First-principles data

β-phase Si₃N₄(0001) at coverages of 6.0 NH₂ nm⁻² and 6.0 NH nm⁻², reaction N-Ti(NMe2)3* + NH3 + NH3 → N-Ti(NH2)(NMe2)2* + HNMe2 + NH3 (co-reactant's ligand exchange; following N-H* + Ti(NMe2)4 → N-Ti(NMe2)3* + HNMe2; the grafted Ti is bonded to one NH of the surface), lateral cell size 1.50 nm² | rev-vdW-DF2//r²SCAN+rVV10 (remark: not checked against measurements) | Eco-ads (both molecules, before reaction), negative if bound -0.61 eV | reaction energy from separated reactants to separated products 0.09 eV | reaction energy at the best site found, after byproduct desorption and relative to the separated reactants -0.03 eV | reaction energy ΔE from non-interacting reactants to adsorbed products, desorption not included -0.21 eV | desorption energy of the two gas-phase products 0.30 eV
diamond (carbon), aluminum-vacancy complex (V_C–Al_C), total magnetic moment 1 μB for q = 0 and 2 μB for q = -1 | DFT (r2SCAN) (remark: from an extrapolated curve; such values missed their lab check) | Franck–Condon energy EFC in final charge state 0, from the ground-state geometry of initial charge state -1 0.04 eV | dimensionless Huang–Rhys coupling constant S for the defect relaxing in charge state 0 from its charge -1 geometry 0.32